Computed values

Within AM05+SOC, VMgO2 [C2/m] (+2% [100] uniaxial strain) is found to have a magnetic moment per atom of 0.00 μ_B/atom.
Within rMS-RPBEl, NiPt7 [Fm-3m] (remark: doubtful) is found to have a magnetic moment per atom of 0.27 μ_B/atom.